Computed values

hybrid DFT (HSE06) run on tetragonal rutile SnO2, complex of aluminum at the tin position and an oxygen vacancy (Al_{Sn}–V_{O}) finished: binding energy E_b ((Al_{Sn}-V_{O})^{2+} from Al_{Sn}^{0} + V_{O}^{2+}, energy cost of separating the pair) = 0.78 eV, binding energy E_b ((Al_{Sn}-V_{O})^{+} from Al_{Sn}^{-} + V_{O}^{2+}, energy cost of separating the pair) = 1.46 eV
PBE0 run on 2H-AlN, complex of lithium at the aluminum position and sulfur at the nitrogen position (Li_{Al}–S_{N}) finished: binding energy E_b ((Li_{Al}-S_{N})^{2+} from Li_{Al}^{+} + S_{N}^{+}, energy cost of separating the pair) = 1.15 eV, binding energy E_b ((Li_{Al}-S_{N})^{+} from Li_{Al}^{0} + S_{N}^{+}, energy cost of separating the pair) = 1.21 eV, binding energy E_b ((Li_{Al}-S_{N})^{0} from Li_{Al}^{-} + S_{N}^{+}, energy cost of separating the pair) = 1.47 eV, binding energy E_b ((Li_{Al}-S_{N})^{-} from Li_{Al}^{2-} + S_{N}^{+}, energy cost of separating the pair) = 1.97 eV
hybrid DFT (HSE06) run on monoclinic HfO2 in P21/c, Ti on Hf's site next to interstitial F (remark: the host may rearrange around Ti_Hf–F_i(0); Ti_Hf–F_i can rearrange into a lower defect; the host may rearrange around F_i(0); F_i can rearrange into a lower defect) finished: binding energy E_b ((Ti_{Hf}-F_{i})^{0} from Ti_{Hf}^{0} + F_{i}^{0}, energy cost of separating the pair) = 0.23 eV
DFT (r2SCAN) run on cubic In2O3, complex of gallium at the indium position and an oxygen vacancy (Ga_{In}–V_{O}) finished: binding energy E_b ((Ga_{In}-V_{O})^{2+} from Ga_{In}^{0} + V_{O}^{2+}, energy cost of separating the pair) = 0.49 eV
DFT (r2SCAN) run on HfZrO4 in Pc, vacancy of O next to a vacancy of Zr, an ordered alloy (remark: the host may rearrange around v_O–v_Zr(+1); the host may rearrange around v_Zr(-1); v_Zr can rearrange into a lower defect) finished: binding energy E_b ((V_{O}-V_{Zr})^{+} from V_{O}^{2+} + V_{Zr}^{-}, energy cost of separating the pair) = 1.59 eV
hybrid DFT (HSE06) run on zinc-blende SiGe, complex of boron at the silicon position and a silicon vacancy (B_{Si}–V_{Si}), an ordered alloy (remark: B_Si–v_Si(-3) can rearrange into a lower defect; B_Si–v_Si can rearrange into a lower defect; B_Si(-1) can rearrange into a lower defect) finished: binding energy E_b ((B_{Si}-V_{Si})^{3-} from B_{Si}^{-} + V_{Si}^{2-}, energy cost of separating the pair) = -0.41 eV
DFT (r2SCAN) run on monoclinic ZrO2 in P21/c, complex of silicon at the zirconium position and an oxygen vacancy (Si_{Zr}–V_{O}) (remark: some electrons of Si_Zr(-2) may be the host's own) finished: binding energy E_b ((Si_{Zr}-V_{O})^{2-} from Si_{Zr}^{2-} + V_{O}^{0}, energy cost of separating the pair) = 0.92 eV
hybrid DFT (HSE06) run on wurtzite GaN, complex of carbon at the gallium position and lithium at the gallium position (C_{Ga}–Li_{Ga}) finished: binding energy E_b (E_F at midgap, energy cost of separating the pair) = 1.49 eV, binding energy E_b (E_F at the CBM, energy cost of separating the pair) = 1.49 eV, binding energy E_b (neutral defects, energy cost of separating the pair) = 4.31 eV